compound, case, method, remark, isotropic ⁶⁷Zn hyperfine coupling [MHz], principal ⁶⁷Zn hyperfine value (smallest in size) [MHz], principal ⁶⁷Zn hyperfine value (middle in size) [MHz], principal ⁶⁷Zn hyperfine value (largest in size) [MHz]
amorphous Ga-Zn oxide (Ga:Zn = 1:5), "Zn atom (neighbours O at 1.87 and 1.99 Å; nearest metal Zn at 2.98 Å; 3.3 Å from the defect) with the most spin in its sphere at an O vacancy holding one H (charge 0; as H on metal; the missing O was bonded to 2 Ga and 1 Zn; nearest metals Ga at 1.7 Å, Zn at 2.0 Å, Ga at 2.9 Å, Zn at 3.0 Å and Zn at 3.3 Å)", HSE06 on r2SCAN geometries, not checked against measurements; a learned potential made the glass; it may ionize in a larger cell; the isotropic part lacks core polarization; this form is never the stable one in HSE06, 668, 658, 659, 686
underdense amorphous InGaZnO4 of density 4.75 g/cm³, "Zn atom (neighbours O at 1.96, 2.00, 2.01 and 2.02 Å; nearest metal Zn at 2.87 Å; 3.45 Å from the defect) at an O vacancy holding one H (charge 0; as H on metal; the missing O was bonded to 2 In and 1 Zn; nearest metals In at 2.1 Å, Zn at 2.5 Å, In at 2.5 Å, Zn at 2.6 Å and Zn at 3.7 Å)", r2SCAN, not checked against measurements; a learned potential made the glass; the isotropic part lacks core polarization; this form is never the stable one in HSE06, 10.5, 9.8, 10.0, 11.8
amorphous indium gallium zinc oxide with an atomic ratio of In:Ga:Zn = 2:1:2, "Zn atom (neighbours O at 1.87, 1.95, 1.98 and 1.99 Å; nearest metal Zn at 2.59 Å; 2.16 Å from the defect) at an O vacancy with one H 3.8 Å away (charge 0; as H on metal; the missing O was bonded to 2 In and 1 Zn; the metals nearest to the vacant site are Zn at 1.6 Å, Ga at 1.8 Å, Zn at 2.2 Å, Zn at 3.1 Å and In at 3.1 Å)", LAK on r2SCAN geometries, not checked against measurements; a learned potential made the glass; the isotropic part lacks core polarization; this form is never the stable one in HSE06, -11.3, -10.9, -11.1, -11.9
amorphous ternary oxide containing gallium and zinc in a mole ratio of 1 to 2, "Zn atom (neighbours O at 1.96, 2.06, 2.09 and 2.23 Å; nearest metal Zn at 2.72 Å; 5.21 Å from the defect) at an O vacancy holding one H (charge 0; as H on metal; the missing O was bonded to 2 Ga and 1 Zn; nearest metals Zn at 1.6 Å, Ga at 2.0 Å, Ga at 2.6 Å, Ga at 3.2 Å and Zn at 3.2 Å)", LAK on r2SCAN geometries, not checked against measurements; a learned potential made the glass; it may ionize in a larger cell; the isotropic part lacks core polarization; this form is never the stable one in HSE06, 136, 125, 128, 156